Computed values

HSE06 gives the (010) SrSbS2I surface [P21/m] (15.7 Å film) a calculated band-gap energy of 2.48 eV.
HSE12 gives the (100) surface of MgPt5Al2 [I4/mmm] (8.0 Å film) a calculated band-gap energy of 0.00 eV.
PBEsol gives the (010) surface of LaYS3 [P21/m] (11.9 Å film) a calculated band-gap energy of 1.29 eV.
HSE06 predicts that the (100) surface of KHBr2 [I4/mcm] (7.3 Å film) has a calculated band-gap energy of 5.81 eV.
HSE06 predicts that Bi4Pt4Ti3 [I-42m] has a calculated band-gap energy of 0.82 eV.
OFR2 gives Pt2Te3 [C2/m] a calculated band-gap energy of 0.00 eV.
PBEsol gives In4Au4Te7Se [Cm] a calculated band-gap energy of 1.00 eV.
HSEsol gives the (100) AmOCl surface [P4/nmm] (9.9 Å film) (remark: doubtful) a calculated band-gap energy of 2.11 eV.
r2SCAN gives Hf2FeCoNi5 [P-1] a calculated band-gap energy of 0.00 eV.
PBEsol predicts that the (110) CuAu surface [Pm-3m] (10.8 Å film) has a calculated band-gap energy of 0.00 eV.
HSE03 gives the (11-20) surface of Ni2CuAl5 [R3m] (5.6 Å film) a calculated band-gap energy of 0.00 eV.
HSE06+D3 gives a freestanding sheet of SnSr2I6 [C2/m] (1 layer) a calculated band-gap energy of 3.21 eV.
HSE06 predicts that the (001) PoSe3 surface [Im-3m] (14.7 Å film) has a calculated band-gap energy of 0.00 eV.
HSE06 gives the (010) surface of InBiS2 [P21/m] (11.1 Å film) a calculated band-gap energy of 0.90 eV.
PBEsol predicts that Zn2CaCs2Se4 [C2/m] has a calculated band-gap energy of 1.95 eV.
LDA predicts that the (100) VYGe surface [P4/nmm] (9.6 Å film) has a calculated band-gap energy of 0.00 eV.